With PBEsol on HSE06 geometries, we obtain for a Br atom occupying an O lattice site (Br$_{\mathrm{O}}$) in cubic diindium trioxide (charge +2, spin 1/2, about C1 symmetry, nucleus: In with 6 O at 2.08 to 2.30 Å, 2.3 Å from the atom with the most spin) a quadrupole coupling eQVzz/h of ¹¹⁵In of 147 MHz and a net spin on the atom (in its Voronoi cell) of 0.004 electrons.
Calculations on a complex of the In vacancy and a W atom occupying an In lattice site (V$_{\mathrm{In}}$–W$_{\mathrm{In}}$) in indium gallium zinc oxide [P2/m, #10] (Ga and Zn ordered in rows, charge +1, spin 1/2, on the In site with 6 O at a mean 2.19 Å and the In site with 6 O at a mean 2.19 Å, about C1 symmetry, nucleus: In with 6 O at 2.07 to 2.47 Å, 4.05 Å from the atom with the most spin) with HSE06 yield a quadrupole coupling eQVzz/h of ¹¹⁵In of -248 MHz, a field-gradient asymmetry η of 0.79 and a net spin on the atom (in its Voronoi cell) of 0.000 electrons.
Calculations on a complex of an In atom occupying a Sn lattice site and an In atom occupying a Sn lattice site (In$_{\mathrm{Sn}}$–In$_{\mathrm{Sn}}$) in cassiterite (tin(IV) oxide) (charge -1, spin 1/2, about Cs symmetry, nucleus: In with 6 O at 2.06 to 2.21 Å, part of the defect, 2.21 Å from the atom with the most spin) with r2SCAN on HSE06 geometries yield a quadrupole coupling eQVzz/h of ¹¹⁵In of -93.2 MHz and a net spin on the atom (in its Voronoi cell) of -0.006 electrons.
Calculations on In on Hf's site next to Ti on Hf's site in monoclinic HfO2 [P21/c] (charge 0, spin 1/2, about C1 symmetry, nucleus: In with 7 O at 2.10 to 2.40 Å, part of the defect, 2.34 Å from the atom with the most spin) with PBEsol on HSE06 geometries (remark: a lower, rearranged state exists) yield a quadrupole coupling eQVzz/h of ¹¹⁵In of 112 MHz and a net spin on the atom (in its Voronoi cell) of -0.003 electrons.